Calculated properties

SnAlCuSe₄ (#82), +2% equibiaxial strain in (001) by GGA-PBEsol → total energy per atom referenced to zero strain 3.001 meV/atom, direction-averaged in-plane stress σ_ip (positive for tension) 0.959 GPa
TiPbSc₂O₆ (#146), +2.4% equibiaxial strain in (0001) by r²SCAN+rVV10 → total energy per atom referenced to zero strain 14.29 meV/atom, direction-averaged in-plane stress σ_ip (positive for tension) 7.627 GPa
PtSn₂S₃Se₃ (#156), under uniaxial strain of +1.2% in the [0001] direction by PET-OMat-S+D3(BJ) (machine-learned potential) → total energy per atom referenced to zero strain 0.298 meV/atom, axial stress under uniaxial loading (tensile positive) 0.353 GPa
Al5C3N (P63mc), -1% uniaxial strain along [11-20] by r²SCAN → total energy per atom referenced to zero strain 1.111 meV/atom, axial stress under uniaxial loading (tensile positive) -3.173 GPa
K₄HClBr₂ (#10), +2.25% (001) biaxial strain, out-of-plane dimension fixed by PET-MAD-S 1.6 (machine-learned potential) → total energy per atom referenced to zero strain 3.326 meV/atom, direction-averaged in-plane stress σ_ip (positive for tension) 0.708 GPa
alpha-GaCuO₂, +1% equibiaxial strain in (101̄0) by LDA → total energy per atom referenced to zero strain 2.718 meV/atom, direction-averaged in-plane stress σ_ip (positive for tension) 4.204 GPa
GaInP₂ (#156), under uniaxial strain of -1.5% in the [11̄00] direction by LDA → total energy per atom referenced to zero strain 1.759 meV/atom, axial stress under uniaxial loading (tensile positive) -1.661 GPa
D03 AlFe₃, +2% (001) biaxial strain, out-of-plane dimension fixed by MEAM (force field) → total energy per atom referenced to zero strain 9.447 meV/atom, direction-averaged in-plane stress σ_ip (positive for tension) 6.051 GPa
chalcopyrite CuGaSe2 (I-42d), +0.5% biaxial strain in the (100) plane by GGA-PBEsol → total energy per atom referenced to zero strain 0.282 meV/atom, direction-averaged in-plane stress σ_ip (positive for tension) 0.420 GPa
YWN3 (R3c), -3% uniaxial strain along [11-20], other dimensions held by r²SCAN → total energy per atom referenced to zero strain 13.94 meV/atom, axial stress under uniaxial loading (tensile positive) -12.48 GPa
SnHgCuAgS₄ (#82), +1% equibiaxial strain in (100) by GGA-PBEsol → total energy per atom referenced to zero strain 0.728 meV/atom, direction-averaged in-plane stress σ_ip (positive for tension) 0.535 GPa
wurtzite ZnTe (P63mc), +1.5% uniaxial strain along [11-20] by LDA → total energy per atom referenced to zero strain 1.267 meV/atom, axial stress under uniaxial loading (tensile positive) 1.049 GPa
InSb, +1.5% equibiaxial strain in (111) by TPSS → total energy per atom referenced to zero strain 3.136 meV/atom, direction-averaged in-plane stress σ_ip (positive for tension) 1.156 GPa
ZnCdS₂ (#156), +1% equibiaxial strain in (0001) by r²SCAN → total energy per atom referenced to zero strain 1.357 meV/atom, direction-averaged in-plane stress σ_ip (positive for tension) 1.069 GPa
AlIn₃NP₃ (#8), sheared by +1.8% between the [001] and [010] axes by GFN1-xTB (tight binding) → total energy per atom referenced to zero strain 0.568 meV/atom, shear stress 0.460 GPa
4H-SiC, -1.5% equibiaxial strain in (112̄0) by GGA-PBEsol → total energy per atom referenced to zero strain 8.815 meV/atom, direction-averaged in-plane stress σ_ip (positive for tension) -8.497 GPa
Si₇Ge₉ (#156), +2.4% uniaxial deformation along [0001], cell otherwise fixed by r²SCAN → total energy per atom referenced to zero strain 7.430 meV/atom, axial stress under uniaxial loading (tensile positive) 4.507 GPa
CdAg₂GeSe₂Te₂ (#5), under uniaxial strain of +0.5% in the [010] direction by r²SCAN → total energy per atom referenced to zero strain 0.056 meV/atom, axial stress under uniaxial loading (tensile positive) 0.123 GPa
ZnMg₂As₂ (#156), -2.25% (0001) biaxial strain, out-of-plane dimension fixed by GGA-PBEsol → total energy per atom referenced to zero strain 11.15 meV/atom, direction-averaged in-plane stress σ_ip (positive for tension) -4.126 GPa
ZnSe (#156), +3% (0001) biaxial strain, out-of-plane dimension fixed by r²SCAN → total energy per atom referenced to zero strain 18.68 meV/atom, direction-averaged in-plane stress σ_ip (positive for tension) 4.095 GPa
Pb3SnS4 (Amm2), -0.8% biaxial strain in the (001) plane by optB86b-vdW → total energy per atom referenced to zero strain 1.466 meV/atom, direction-averaged in-plane stress σ_ip (positive for tension) -1.136 GPa
Al₂GaBN₄ (#82), -3% (001) biaxial strain, out-of-plane dimension fixed by GGA-PBEsol → total energy per atom referenced to zero strain 30.07 meV/atom, direction-averaged in-plane stress σ_ip (positive for tension) -17.68 GPa
AlInS₃ (#161), under uniaxial strain of -3% in the [0001] direction by r²SCAN → total energy per atom referenced to zero strain 6.891 meV/atom, axial stress under uniaxial loading (tensile positive) -3.739 GPa
NbTaSr₂F₁₄ (#6), -1.5% equibiaxial strain in (001) by r²SCAN → total energy per atom referenced to zero strain 2.056 meV/atom, direction-averaged in-plane stress σ_ip (positive for tension) -1.684 GPa
AlGa₃As₃Sb (#160), sheared by +2.4% between the [0001] and [11̄00] axes by LDA → total energy per atom referenced to zero strain 1.496 meV/atom, shear stress 0.852 GPa
GaIn₃N₂As₂ (#8), -0.5% equibiaxial strain in (010) by GAM → total energy per atom referenced to zero strain 0.541 meV/atom, direction-averaged in-plane stress σ_ip (positive for tension) -0.701 GPa
Hg₄SSeTe₂ (#121), under uniaxial strain of +1.2% in the [110] direction by HSE → total energy per atom referenced to zero strain 0.506 meV/atom, axial stress under uniaxial loading (tensile positive) 0.526 GPa
AlInSb₂ (#156), -2.25% equibiaxial strain in (0001) by PET-OMat-S (machine-learned potential) → total energy per atom referenced to zero strain 10.25 meV/atom, direction-averaged in-plane stress σ_ip (positive for tension) -2.260 GPa
cubic perovskite SrSiO₃, +3% uniaxial deformation along [110], cell otherwise fixed by TM → total energy per atom referenced to zero strain 12.18 meV/atom, axial stress under uniaxial loading (tensile positive) 12.97 GPa
Cu2Al2SeS3 (C2), -1% uniaxial strain along [010] by PET-OMAD-S (machine-learned potential) → total energy per atom referenced to zero strain 0.316 meV/atom, axial stress under uniaxial loading (tensile positive) -0.527 GPa
Zn₂HgCdS₄ (#8), under uniaxial strain of -0.75% in the [010] direction by r²SCAN → total energy per atom referenced to zero strain 0.259 meV/atom, axial stress under uniaxial loading (tensile positive) -0.493 GPa
BC8 Si, under uniaxial strain of +1.5% in the [001] direction by SG4 → total energy per atom referenced to zero strain 1.990 meV/atom, axial stress under uniaxial loading (tensile positive) 2.303 GPa